DFT results

1. ScGaN2 in No. 123: DFT (PBEsol) lowest optical phonon at the zone centre (negative if imaginary) 108.2 cm⁻¹